[ωB97M-V/SMD//B3LYP-D4] transition state in the aqueous cleavage of the Ge-H bond of Ge(GeH3)(SiH3)2-H (a cluster model of SiGe) by HF, 3 further explicit waters, etchant at 1 mol/L, direct path with no adduct; at this point: Ge-F forms, Ge-H breaks and H transfer: Wiberg bond order between the central Ge and the leaving H = 0.45, intrinsic atomic orbital (IAO) charge on the Ge center = 0.19 e, q_IAO(leaving H) = -0.21 e, WBI(Ge–F, forming) = 0.25